Simulation summary

r2SCAN predicts that a CdS(110) slab (No. 136) (7.5 Å thick layer) has a vacuum work function of 4.84 eV. Experiment gives CdS (P63mc) a work function of 4.7 eV.